formula & space group & theory & K0 [GPa] \\
\hline
Zr₅NiSn₃ & P6₃/mcm & PBEsol & 121 \\
K2ZrO3 & Pnma & r²SCAN+rVV10 & 53 \\
Pt₄Ge & Cmmm & r2SCAN & 221 \\
Sr₃Bi₂Se₆ & R3̄m & r2SCAN & 29 \\
GaZr3N4 & Pm-3m & r²SCAN+rVV10 & 240 \\
AcPdSi & P63/mmc & r2SCAN & 89 \\
ordered Zr₀.₅Ti₀.₅Si & Pmn2₁ & PBEsol & 153 \\
MnIr₂ & Cmmm & r2SCAN & 261 \\
Ba₂Pd₁₂Bi₇ & P3̄ & r²SCAN+rVV10 & 93 \\
Bi24VSb7Te48 & P1 & r²SCAN+rVV10 & 25 \\
BaCu₂SnS₄ & P3₁21 & r²SCAN+rVV10 & 62 \\
Mn₁₂Ge₄N₃ & P4/m & r2SCAN & 84 \\